First-principles data

## wurtzite gallium nitride, Mn incorporated on the Ga sublattice neighboring Cd incorporated on the Ga sublattice, charge +1, spin 1, about Cs symmetry, nucleus: Ga with 4 N at 1.92 to 2.03 Å, 3.2 Å from the atom with the most spin, mean of 2 alike
DD-PBE0 on HSE06 geometries results
⁶⁹Ga quadrupole coupling constant: 25.6 MHz
net unpaired spin inside the atomic Voronoi polyhedron: 0.008 electrons

## beta-gallium oxide, Be incorporated on the Ga sublattice, charge +1, spin 1, on the Ga site with 4 O at a mean 1.84 Å, about C1 symmetry, nucleus: Ga with 4 O at 1.83 to 1.87 Å, 5.13 Å from the atom with the most spin
DFT-HSE06 results
remark: a lower, rearranged state exists
⁶⁹Ga quadrupole coupling constant: 20.5 MHz
electric field gradient asymmetry parameter: 0.70
net unpaired spin inside the atomic Voronoi polyhedron: -0.003 electrons
integrated s spin density inside the atomic PAW sphere: -0.001 electrons
atomic p spin population ρp (PAW sphere): -0.003 electrons
d contribution to the site's PAW-sphere spin magnetisation: 0.001 electrons